DFT results

AgInOS in P21/c by GAM (remark: doubtful: the gap is so narrow that the bands may be inverted) → hole mass (harmonic mean over directions) 1.831 m_e
CsInMo2O8 in P-3m1 by r2SCAN (remark: doubtful) → hole mass (harmonic mean over directions) 3.400 m_e